Formula & Space group & Case & Theory & Remark & Calculated band gap [eV] & observed \\
\hline
ordered Sc0.5Ga0.5N & No. 160 & - & r²SCAN & - & 2.59 & - \\
Cu2Au2Ag & C2/c & -0.75% biaxial strain in the (001) plane & HSE & - & 0.00 & - \\
KLiSeO4 & No. 216 & - & DSH & - & 9.13 & - \\
Mo3CP2 & No. 155 & - & HSE & - & 0.00 & - \\
Ge2P2Te5 & No. 164 & in the Ge2As2Te5 lattice & HSE & - & 0.43 & - \\
I8Br3Cl & No. 1 & - & r²SCAN+D3(BJ) & - & 1.61 & - \\
SiN2 & Pa-3 & -2% uniaxial strain along [111] & M05 & - & 7.31 & - \\
KBrCl2 & No. 194 & - & HISS & - & 4.34 & - \\
In2AlAs3 & C2221 & - & HSE12 & - & 1.39 & - \\
1T-HfSe2 & P-3m1 & +3.6% shear strain between [1-100] and [11-20] & HSE & - & 0.98 & unstrained HfSe2 (P-3m1): band gap 1.1 eV \\
La4Mg3Ga & No. 166 & under an applied pressure of 3 GPa & DFT-LDA & - & 0.00 & - \\
NaTlTe2 & No. 166 & - & GGA-PBEsol & - & 0.00 & - \\
LaAgMo2O8 & I-4 & - & RS-DDH+SOC & - & 4.43 & - \\
Nb4TiMo3 & No. 123 & - & HISS & - & 0.00 & - \\
Ge5S2Se2Te & No. 160 & - & M06-SX & - & 0.61 & - \\
CdS & R3m & - & HSE & - & 2.18 & CdS (wurtzite, P63mc): band gap 2.42 eV (at Γ) \\
In3As2Sb & No. 157 & - & r²SCAN0 & - & 0.88 & - \\
Ag2SiS3 & No. 36 & - & HSE & - & 2.36 & - \\
InGaAlN3 & No. 156 & +2% strain applied along the [0001] axis & HSE & - & 1.77 & - \\
ordered SrS0.5Se0.5 & No. 166 & - & HSE & - & 3.11 & - \\
orthorhombic Bi2SiO5 & No. 36 & +1.2% shear deformation between [001] and [010] & DD-RSH-CAM+SOC & - & 4.67 & - \\
CaLaCoGa & No. 216 & - & PBEsol+DMFT & not the ground state & 0.00 & - \\
ordered AlSb0.75As0.25 & No. 215 & - & LC-ωPBE & doubtful: the k-points may have missed a band edge, or a crossing of bands & 5.59 & - \\
LaCoAl & No. 12 & - & HSE & - & 0.00 & - \\